Calculated properties

With r2SCAN, we obtain for a (0001)-oriented surface of hcp Ba (3.6 Å thick film) a density of states N(E) averaged over approximately EF ± 0.2 eV of 4.610 states/eV per atom.
With PBEsol, we obtain for cubic ordered V₃Te₀.₅Se₀.₅ (Pm3̄, cubic) a bulk modulus of 195 GPa.
Calculations on Bi at a substitutional site in cubic V (Im3̄m, cubic) (1/32 substitution) with r2SCAN yield a density of states N(E) averaged over approximately EF ± 0.4 eV of 1.393 states/eV per atom.
Calculations on tetragonal SrScPt₂In (I4̄m2, tetragonal) with PBEsol yield a density of states N(E) averaged over approximately EF ± 0.4 eV of 0.647 states/eV per atom.